compound, functional, remark, shortest Zr-C distance to the leaving ligand in the reactant [Å], longest Zr-C distance to the leaving ligand in the reactant [Å], total Wiberg-Mayer bond order to the leaving ligand, Bader charge on the leaving ligand in the reactant [e], electronic dissociation energy to unrelaxed fragments [kJ/mol]
the gas-phase reaction Zr(NMe2)4(C2H4) → Zr(NMe2)4 + C2H4, PBE0-D3(BJ), a ligand is only loosely held, 4.253, 4.417, 0.00, 0.00, 20